DFT results

With r2SCAN meta-GGA, we obtain for strontium metavanadate (SrV2O6) (space group Pnma, orthorhombic) (at 600 K) a median MFP of heat-carrying phonons of 3.7 nm, a median vg (heat carriers) of 2.7 km s⁻¹ and a κ-weighted median phonon relaxation time of 1.9 ps.

With r2SCAN meta-GGA, we obtain for Zr3Rh4 (space group R-3, rhombohedral) an average phonon frequency of the Zr atoms of 154 cm^-1 and an average phonon frequency of the Rh atoms of 128 cm^-1.